{"compound": "NbCoCuAl", "space_group": "F-43m, cubic", "method": "LDA", "Voigt–Reuss–Hill shear modulus [GPa]": 58.23, "isotropic Young's modulus in the Voigt–Reuss–Hill (VRH) scheme [GPa]": 159.8, "single-crystal elastic constant C11 [GPa]": 247.5, "single-crystal elastic constant C12 [GPa]": 188.8, "single-crystal elastic constant C44 [GPa]": 91.79, "Poisson's ratio (Hill)": 0.372}
{"compound": "MgAgBr3", "space_group": "R-3, rhombohedral", "method": "PET-MAD-S 1.6 (machine-learned potential)", "Voigt–Reuss–Hill shear modulus [GPa]": 6.69, "isotropic Young's modulus in the Voigt–Reuss–Hill (VRH) scheme [GPa]": 17.67, "single-crystal elastic constant C11 [GPa]": 52.53, "single-crystal elastic constant C12 [GPa]": 25.33, "single-crystal elastic constant C13 [GPa]": 5.89, "single-crystal elastic constant C33 [GPa]": 12.62}
{"compound": "RbCdLaF6", "space_group": "P312, trigonal", "method": "SevenNet-0 (machine-learned potential)", "Voigt–Reuss–Hill shear modulus [GPa]": 9.37, "isotropic Young's modulus in the Voigt–Reuss–Hill (VRH) scheme [GPa]": 24.40, "single-crystal elastic constant C11 [GPa]": 44.01, "single-crystal elastic constant C12 [GPa]": 25.57, "single-crystal elastic constant C13 [GPa]": 11.32, "single-crystal elastic constant C33 [GPa]": 20.98}
{"compound": "TaCu2Al", "space_group": "Fm-3m, cubic", "method": "PET-OMat-S (machine-learned potential)", "Voigt–Reuss–Hill shear modulus [GPa]": 35.97, "isotropic Young's modulus in the Voigt–Reuss–Hill (VRH) scheme [GPa]": 100.3, "single-crystal elastic constant C11 [GPa]": 177.2, "single-crystal elastic constant C12 [GPa]": 148.6, "single-crystal elastic constant C44 [GPa]": 65.51, "Poisson's ratio (Hill)": 0.394}
{"compound": "MgBeSnPbP2As2", "space_group": "P1, triclinic", "method": "PBEsol", "Voigt–Reuss–Hill shear modulus [GPa]": 29.44, "isotropic Young's modulus in the Voigt–Reuss–Hill (VRH) scheme [GPa]": 75.82, "ω_max(Γ) of the simulation cell [cm-1]": 558.2, "MgBeSn2P2As2–MgBePb2P2As2 mixing energy (P1 endmembers as reference) [meV per atom]": -4.880, "Poisson's ratio (Hill)": 0.288, "aggregate compressional wave velocity V_P [km s⁻¹]": 4.457}
{"compound": "Rb2KTeH", "space_group": "P4/mmm, tetragonal", "method": "PET-OMat-S (machine-learned potential)", "Voigt–Reuss–Hill shear modulus [GPa]": 9.19, "isotropic Young's modulus in the Voigt–Reuss–Hill (VRH) scheme [GPa]": 22.55, "single-crystal elastic constant C11 [GPa]": 28.94, "single-crystal elastic constant C12 [GPa]": 5.35, "single-crystal elastic constant C13 [GPa]": 6.63, "single-crystal elastic constant C33 [GPa]": 28.59}
{"compound": "K2H2S", "space_group": "C2/c, monoclinic", "method": "MACE-MPA-0 (machine-learned potential)", "Voigt–Reuss–Hill shear modulus [GPa]": 5.53, "isotropic Young's modulus in the Voigt–Reuss–Hill (VRH) scheme [GPa]": 15.26, "Poisson's ratio (Hill)": 0.380, "aggregate compressional wave velocity V_P [km s⁻¹]": 4.254, "polycrystalline transverse sound velocity [km s⁻¹]": 1.869, "θ_D from elastic constants [K]": 219.1}
{"compound": "AuGaSTe", "space_group": "Cc, monoclinic", "method": "MACE-MPA-0+D3(BJ) (machine-learned potential)", "Voigt–Reuss–Hill shear modulus [GPa]": 14.73, "isotropic Young's modulus in the Voigt–Reuss–Hill (VRH) scheme [GPa]": 38.21, "Poisson's ratio (Hill)": 0.297, "aggregate compressional wave velocity V_P [km s⁻¹]": 2.676, "polycrystalline transverse sound velocity [km s⁻¹]": 1.439, "θ_D from elastic constants [K]": 163.9}